When interstitial Mn in α-GeTe (R3m) (in the growth that favours it most) is calculated with r²SCAN+rVV10 with HSE06 band edges (remark: further charges may be stable), the energy of defect formation with the Fermi level at the gap centre is 1.94 eV.
When O_F in podlesnoite (BaCa2(CO3)2F2) (Δμ at the growth limit of lowest defect ΔHf) is calculated with r²SCAN with HSE06 band edges (remark: further charges may be stable), the energy of defect formation with the Fermi level at the gap centre is 0.57 eV.
We ran r²SCAN with HSE06 band edges on Si_As in quartz-type BAsO4 (Δμ at the growth limit of lowest defect ΔHf) (remark: further charges may be stable) and found that its energy of defect formation with the Fermi level at the gap centre is 0.64 eV.
When interstitial H in cubic SrTiO3 (Pm-3m) (in the growth that favours it most) is calculated with r²SCAN with HSE06 band edges (remark: The perfect crystal gains by a distortion that a defect or a carrier set off in another calculation, so it is probably unstable at 0 K, and these numbers are for the undistorted form), the energy of defect formation with the Fermi level at the gap centre is 0.37 eV.
When F_O in SrTiSiO5 (C2/c) (Wyckoff 4e, fractional coordinates (0, 0.06, 0.25), defect formation energy minimized over allowed chemical potentials) is calculated with r²SCAN with HSE06 band edges (remark: further charges may be stable; Its formation energy is below zero at every Fermi level, so either the crystal takes up this defect in bulk, or a competing phase that would limit it isn't listed), the energy of defect formation with the Fermi level at the gap centre is -1.75 eV.
We ran r²SCAN+rVV10 with HSE06 band edges on Ba_Cs in Cs2Ac2ZrSe6 (C2/m) (Δμ at the growth limit of lowest defect ΔHf) (remark: further charges may be stable) and found that its energy of defect formation with the Fermi level at the gap centre is 0.41 eV.
When interstitial Li in LiTaO3 (Pnma) (in the growth that favours it most) is calculated with r²SCAN with HSE06 band edges, the energy of defect formation with the Fermi level at the gap centre is -0.54 eV.
We ran r²SCAN+rVV10 with HSE06 band edges on V_S in RhSF (P3m1) (Δμ at the growth limit of lowest defect ΔHf) (remark: further charges may be stable) and found that its energy of defect formation with the Fermi level at the gap centre is 2.71 eV.